Calculated properties

[SevenNet-0 (machine-learned potential)] NaBiSTe in R3m: C44 = 9.97 GPa, Poisson's ratio (Hill) = 0.314, longitudinal wave velocity of the polycrystalline aggregate = 2.788 km s⁻¹, polycrystalline transverse sound velocity = 1.452 km s⁻¹, elastic Debye temperature θD = 157.6 K
[PET-OMat-S (machine-learned potential)] Cs3MoO8 in I-42m: C44 = 8.65 GPa, Poisson's ratio (Hill) = 0.329, longitudinal wave velocity of the polycrystalline aggregate = 2.994 km s⁻¹, polycrystalline transverse sound velocity = 1.512 km s⁻¹, elastic Debye temperature θD = 185.8 K
[PET-OMat-S (machine-learned potential)] MnAu9Co2 in P4/mmm: C44 = 30.21 GPa, Poisson's ratio (Hill) = 0.425, longitudinal wave velocity of the polycrystalline aggregate = 3.098 km s⁻¹, polycrystalline transverse sound velocity = 1.118 km s⁻¹, elastic Debye temperature θD = 147.6 K
[PET-OMat-S (machine-learned potential)] SrCaAu2In2 in P-3m1: C44 = 18.77 GPa, Poisson's ratio (Hill) = 0.301, longitudinal wave velocity of the polycrystalline aggregate = 2.966 km s⁻¹, polycrystalline transverse sound velocity = 1.581 km s⁻¹, elastic Debye temperature θD = 177.1 K